Calculated properties

Cd5S2Se2Te (R3m, rhombohedral) was studied in r²SCAN50, where its calculated minimum vertical band gap equals 3.001 eV. Cr2S3Se (P3m1, trigonal) was studied in rVV10 (remark: doubtful: the gap is so narrow that the bands may be crossed or inverted), where its calculated minimum vertical band gap equals 0.462 eV. Within PBE0, Hf2TiSiC4 (P3m1) (at 2 GPa) is found to have a calculated minimum vertical band gap of 2.472 eV. Within RS-DDH, YScAl2N4 (C2/m, monoclinic) (under biaxial strain of +3% in the (001) plane) is found to have a calculated minimum vertical band gap of 2.468 eV. Within WC, B2NAs (I-42d, tetragonal) (fixed B2NP cell) is found to have a calculated minimum vertical band gap of 2.039 eV. B2Al4P5As (P3m1, trigonal) (under biaxial strain of -0.75% in the (0001) plane) was studied in GGA-PBEsol, where its calculated minimum vertical band gap equals 0.668 eV. Within evGW@r²SCAN, GeSiO4 (I41md, tetragonal) (+2% uniaxial deformation along [110], cell otherwise fixed) is found to have a calculated minimum vertical band gap of 6.444 eV. FrRbAg2Te2 (P-3m1, trigonal) (P = 3 GPa) was studied in GGA-PBEsol, where its calculated minimum vertical band gap equals 0.599 eV.